Computed values

Task: estimate the r²SCAN+rVV10 shifted to the HSE06 gap result for HgAlCl4 [P-1, #2].
Answer: refractive index for 589 nm light polarised at an angle of 24° to the b-axis 1.82, refractive index at 589 nm in a direction 33° from the a axis 1.85 and RI at 589 nm (40° from the c axis) 2.09

Q: What does DFT (r2SCAN) give for Ba2Pt5Au12 [R-3m, #166]?
A: The number of 5p electrons per barium atom in filled states is 6.0, the occupied Ba 5p band centre relative to EF is -13.24 eV, the number of 5d electrons per platinum atom in filled states is 9.2, the occupied Pt 5d band centre relative to EF is -2.56 eV, the number of 5d electrons per gold atom in filled states is 9.7 and the occupied Au 5d band centre relative to EF is -4.27 eV.